DFT results

At the LAK on r2SCAN geometries level, an O atom (bonded to 1 In, 1 Ga and 1 Zn; to 1 In, 2 Ga and 1 Zn without the defect; 2.71 Å from the defect) at interstitial H (charge -1; as a hydroxyl; nearest metals Ga at 2.4 Å, Ga at 2.5 Å, Zn at 2.5 Å, Ga at 2.6 Å and In at 2.7 Å) in a-InGaZnO4 (cooling rate 3 K/ps) (remark: such values missed their lab check; a learned potential made the glass; metals trap two of the electrons, and in HSE06 such forms are almost never as stable as charge +1; includes a lasting rearrangement of the glass) shows a C_Q (e²qQ/h) of ¹⁷O of 4.38 MHz.

At the transition-state theory on rev-vdW-DF2//r2SCAN+rVV10 level, the reaction O-H* + Ru(tmm)(CO)3 → O-Ru(CO)3(tmm·H)* (Ru(tmm)(CO)3 = tricarbonyl(trimethylenemethane)ruthenium) at a full inhibitor layer of acetic acid (bound by AcOH + OH* → C2H3O2* + H2O; 4.1 per nm²), less one molecule per cell, on amorphous MoO3 with 4.1 × 10¹⁴ OH/cm² (model of Mo native oxide) (cell footprint 1.46 nm², gas pressure set to 10 Pa) (remark: not checked against measurements; a structure isn't fully relaxed; from a constrained structure, not a true saddle; one patch of a glass that a learned potential made; the product can fall back, so it assumes a further step that takes 1 s; the reference layer relaxed to a lower form; with estimated vibrations) shows a log10 of the site-normalised net rate (s⁻¹) at 150 °C, parallel reactions not considered of -9.2, a log10 of the site-normalised net rate (s⁻¹) at 250 °C, parallel reactions not considered of -10.0 and a log10 of the site-normalised net rate (s⁻¹) at 350 °C, parallel reactions not considered of -10.6.

At the r2SCAN level, a Ga atom (bonded to 4 O; 2.88 Å from the defect) at an O vacancy holding two H (charge +2; as one H on metal and a hydroxyl; the missing O was bonded to 2 In and 1 Zn; nearest metals In at 2.0 Å, In at 2.1 Å, Zn at 2.3 Å, In at 3.2 Å and Zn at 3.3 Å) in amorphous oxide with a metal composition of In:Ga:Zn = 5:1:3 (remark: such values missed their lab check; a learned potential made the glass) shows a NQCC C_Q for Ga-71 of 17.7 MHz and a quadrupolar asymmetry of 0.80.

According to PBE0-D3(BJ)/SMD//B3LYP-D4, the aqueous cleavage of the Si-N bond of SiH2(NH2)-NHSiH3 (a cluster model of hydrogen-rich nitride or polysilazane) by acid hydrolysis with H3O⁺ (3 further explicit waters, etchant at 1 mol/L, associative path) (remark: this method missed its lab check; no saddle was found, so a constrained structure stands in for it) has a Gibbs free energy of the first transition state (Si-O bond formation) relative to the separated reactants at 25 °C of 1.7 kJ/mol and a TS4 Gibbs energy ΔG referenced to the separate reactants at 25 °C (Si–N bond rupture) of -23.8 kJ/mol.

According to rev-vdW-DF2, Au_6 cluster on monolayer WSe2 (without surface reaction) (remark: the same calculation in r2SCAN+rVV10 missed its lab check; the flat form isn't level) has an energy of the heaped or upright form less the flat-lying form of -0.08 eV.

According to HSE06, As substituting for Si at the Σ5 (310)[001] symmetric tilt grain boundary in diamond-cubic Si (charge 0, one solute atom per 0.94 nm²) (remark: not checked against measurements; a carrier is delocalized, so it depends on the cell's size) has an E_seg at the most favorable segregation site, relative to a substitutional site in bulk Si (negative if bound) of -0.14 eV.

According to r2SCAN ΔSCF, a Zn atom (neighbours O at 2.01, 2.01, 2.03 and 2.05 Å; H at 1.78 Å; nearest metal Zn at 2.72 Å; 1.78 Å from the defect) at interstitial H (charge -1; as H on metal; nearest metals Zn at 1.8 Å, In at 1.9 Å, Zn at 2.0 Å, Zn at 3.0 Å and In at 3.1 Å) in non-crystalline In-Zn oxide of metal composition In:Zn = 1:1 (remark: not checked against measurements; a learned potential made the glass; it may ionize in a larger cell; usually not the lowest form at this charge; without the cell's charged background, about 0.2 eV higher per unit of positive charge) has a Zn 2p XPS binding energy shift vs. the mean over Zn atoms in the defect-free film of -0.42 eV.

According to rev-vdW-DF2//r2SCAN+rVV10, the reaction O-[C4H12NSi]* + MoO2Br2 → O-MoOBr2(O[C4H12NSi])* at a full inhibitor layer of bis(dimethylamino)dimethylsilane (bound by SiMe2(NMe2)2 + H* → SiC4H12N* + C2H7N; 2.1 per nm²), less one molecule per cell, on a-SiO2 (4.1 OH/nm²) (lateral cell area: 1.45 nm²) (remark: not checked against measurements; one patch of a glass that a learned potential made; the reference layer relaxed to a lower form; the slab has a lower form) has an energy change of reaction from isolated reactants to adsorbed products of -0.37 eV.